Simulation summary

rhombohedral HfTaC$_{2}$ (space group R$\bar{3}$m, no. 166)
functional: PW91
calculated band gap: 0.00 eV

trigonal CdSc$_{2}$SnO$_{6}$ (space group P$\bar{3}$m1, no. 164)
functional: MACE-MPA-0+D3(BJ) (machine-learned potential)
C$_{44}$: 17.53 GPa
isotropic Poisson ratio (VRH): 0.388
v$_{L}$ (polycrystal): 4.807 km s⁻¹
shear sound speed (polycrystalline): 2.059 km s⁻¹
Debye temperature derived from elastic moduli: 293.0 K

trigonal Mg$_{2}$ZnO$_{3}$ (space group P$\bar{3}$m1, no. 164), +1.5% biaxial (0001) strain at constant perpendicular cell length
functional: DFT (PBEsol)
wavenumber of the lowest-lying optical phonon at the Brillouin zone centre (negative if imaginary): 130.4 cm-1
one-third of the trace of the high-frequency dielectric tensor: 3.783
mean long-wavelength refractive index: 1.945
double refraction (n$_{e}$ − n$_{o}$): -0.028

cubic GeTiO$_{4}$ (space group F$\bar{4}$3m, no. 216), -4.5% biaxial (001) strain at constant perpendicular cell length
functional: DFT (PBE)
remark: without LO-TO splitting
maximum zone-center phonon frequency (no LO-TO splitting): 1140 cm-1

orthorhombic ReSnS$_{2}$Te$_{2}$ (space group Imm2, no. 44), +1% biaxial (100) strain at constant perpendicular cell length
functional: r2SCAN meta-GGA
nearest-neighbor distance averaged over all atoms: 2.538 Å
shortest Te nearest-neighbour distance: 2.763 Å
largest Te–ligand distance in the first coordination shell: 3.110 Å

rhombohedral ordered Sn$_{0.125}$Si$_{0.875}$ (space group R3, no. 146)
functional: r2SCAN meta-GGA
volume per atom: 19.8 Å^3/atom

monoclinic NiCuAl (space group Cm, no. 8), -1.2% uniaxial deformation along [001]
functional: DFT (PBE)
largest Ni–ligand distance in the first coordination shell: 2.721 Å
mean ε$_{trans}$: 0.443 %

monoclinic SnGe$_{6}$SeTe$_{6}$ (space group Cm, no. 8)
functional: DFT (PBEsol)
electron effective mass m*: 0.31 m0

hexagonal NaLiBa$_{2}$As$_{2}$ (space group P$\bar{6}$2m, no. 189), +3% biaxial (10$\bar{1}$0) strain at constant perpendicular cell length
functional: DFT (PBE)
calculated direct gap E$_{g}$,dir: 0.675 eV

wurtzite BeTe (space group P6$_{3}$mc, no. 186), (0001) biaxial strain, ε = -0.75%
functional: vdW-DF-C09
calculated direct gap E$_{g}$,dir: 3.436 eV
experimental value: unstrained BeTe (F-43m): smallest direct gap 4.1 eV (298 K)

trigonal CuIn$_{2}$ (space group P$\bar{3}$m1, no. 164)
functional: PBE+D3(BJ)
mean density of states in a window of roughly ±0.2 eV centred on E$_{F}$: 0.334 states/eV per atom
average Fermi velocity: 11.06 10⁵ m/s

tetragonal RbCuTiN$_{2}$ (space group P$\bar{4}$m2, no. 115), +1.6% biaxial (110) strain at constant perpendicular cell length
functional: DFT (PBEsol)
calculated direct gap E$_{g}$,dir: 1.129 eV

orthorhombic NaLiMg$_{2}$F$_{6}$ (space group Amm2, no. 38), (100) biaxial strain, ε = +2%
functional: r2SCAN meta-GGA
calculated direct gap E$_{g}$,dir: 7.926 eV

orthorhombic CoAgSn$_{8}$ (space group C222, no. 21)
functional: DFT (PBE)
calculated band gap: 0.00 eV

tetragonal GeBiSbSe$_{4}$ (space group I$\bar{4}$m2, no. 119)
functional: DFT (PBEsol)
E$_{f}$: -0.19 eV atom⁻¹

rhombohedral ordered Mg$_{0.5}$Cd$_{0.5}$Te (space group R3m, no. 160), (0001) biaxial strain, ε = -0.75%
functional: DFT (PBEsol)
direction-averaged hole mass m$_{h}$ (harmonic mean): 0.252 m0
E$_{strained}$ − E$_{unstrained}$: 0.894 meV per atom
direction-averaged in-plane stress σ$_{ip}$ (positive for tension): -0.512 GPa

monoclinic HfTiRu$_{2}$O$_{8}$ (space group P2/m, no. 10), +2.4% uniaxial deformation along [100]
functional: r2SCAN meta-GGA
remark: doubtful: the average over energy may be far from the value at the Fermi level itself, and can even change the other way
mean density of states in a window of roughly ±0.4 eV centred on E$_{F}$: 0.629 states/eV per atom

monoclinic In$_{2}$AlAsSb$_{2}$ (space group Pm, no. 6), same cell size and shape as In$_{2}$GaAsSb$_{2}$
functional: r2SCAN meta-GGA
calculated direct gap E$_{g}$,dir: 0.302 eV

monoclinic Hf$_{2}$Zr$_{2}$Si$_{3}$Ge (space group Pm, no. 6)
functional: SevenNet-l3i5 (machine-learned potential)
E$_{f}$: -0.84 eV atom⁻¹

trigonal Cd$_{3}$SeTe$_{2}$ (space group P3m1, no. 156), +1% uniaxial deformation along [1$\bar{1}$00]
functional: DFT (PBE)
remark: doubtful: the gap is so narrow that the bands may be inverted
direction-averaged hole mass m$_{h}$ (harmonic mean): 0.103 m0

trigonal ordered Si$_{0.5}$Ge$_{0.5}$ (space group P3m1, no. 156), [1$\bar{1}$00], [0001] shear strain component = +0.75%
functional: DFT-LDA
E$_{strained}$ − E$_{unstrained}$: 0.175 meV per atom
tangential stress: 0.362 GPa

cubic ZrSi (space group Fm$\bar{3}$m, no. 225)
functional: DFT (PBE)
C$_{44}$: 22.11 GPa

orthorhombic Hf$_{3}$Pd$_{2}$Si$_{3}$ (space group Cmcm, no. 63), same cell size and shape as Hf$_{3}$Ni$_{2}$Si$_{3}$
functional: DFT (PBE)
nearest-neighbor distance averaged over all atoms: 2.461 Å
Pd-site bond length averaged over the 4 nearest neighbours: 2.393 Å

WCoSi (space group Amm2), +0.8% uniaxial strain along [010]
functional: DFT (PBEsol)
mean density of states in a window of roughly ±0.4 eV centred on E$_{F}$: 0.606 states/eV per atom